DFT results

crystal  space group  case  functional  remark  result  lab value
MgZn$_7$SSe$_7$  P3m1  -  r²SCAN  without LO-TO splitting  highest-frequency Γ mode without LO–TO splitting 340 1/cm  -
InGaS$_2$  Cm  -  MS1  -  m$_e$* 0.30 m0  -
In$_2$PbBr$_6$  R3  -  PET-OMat-S+D3(BJ) (machine-learned potential)  -  c$_{44}$ 5.24 GPa; polycrystalline Poisson's ratio ν (Hill average) 0.267  -
CoPt8  I4/mmm  +1.5% biaxial strain in the (001) plane  GGA-PBEsol  -  softest optical mode frequency at q = 0 (negative if unstable) 84.11 1/cm  -
Na$_2$RuBr$_6$  Fm$\bar{3}$m  -  SevenNet-l3i5 (machine-learned potential)  -  ΔH$_f$ -0.9 eV per atom  -
Ni$_2$PtAu$_9$  C2/m  -  GGA-PBEsol  -  mean nearest-neighbour (NN) distance of platinum for a coordination number of 12 2.776 Å; mean nearest-neighbour (NN) distance of nickel for a coordination number of 12 2.762 Å  -
NiAs-type MgSe  -  +1.5% (0001) biaxial strain  LDA  -  theoretical bandgap energy 2.0 eV  unstrained MgSe (zinc blende, F-43m): band gap 4.05 eV (300 K)
Ca$_2$ZnO$_3$  Cmc2$_1$  -  GGA-PBEsol  -  cell volume per atom 14 Å^3/atom  -
CaScGa  P4/nmm  -  GGA-PBEsol  -  near-Fermi-level density of states (DOS, window half-width ≈ 0.2 eV) 0.706 states/eV per atom; modulus of rigidity (Hill average) 19.28 GPa; Young's modulus (Voigt–Reuss–Hill average) 50.39 GPa; c$_{11}$ 66.52 GPa; c$_{12}$ 19.31 GPa; c$_{13}$ 40.38 GPa  -
CaLu$_3$  P$\bar{6}$m2  -  r²SCAN  doubtful  room-temperature resistivity 134 μΩ·cm  -
Zn$_3$Au$_4$Sn  Im$\bar{3}$m  -  GGA-PBEsol  -  softest optical mode frequency at q = 0 (negative if unstable) -39.97 1/cm  -
NbW$_5$Mo$_2$  I4/mmm  -  PET-OMAD-S (machine-learned potential)  -  cell volume per atom 16 Å^3/atom  -
TaTi2W3  P4/mmm  -  r²SCAN  -  phonon-limited in-plane resistivity ρ$_{ab}$ at 300 K 22.68 μΩ·cm; phonon-induced electrical resistivity in the c direction at 300 K 28.88 μΩ·cm; EPC constant λ 1.217; electron mean free path λ (300 K) 2.487 nm  -
Ca$_4$Au$_4$Bi$_3$As  Imm2  -  PET-OMat-S (machine-learned potential)  -  ΔH$_f$ -0.7 eV per atom  -
MgZrNi$_2$  Fm$\bar{3}$m  -  SCAN  -  cell volume per atom 15 Å^3/atom  -
Ru4Al3Sn  Pmmm  -  LAK  -  near-Fermi-level density of states (DOS, window half-width ≈ 0.2 eV) 0.705 states/eV per atom  -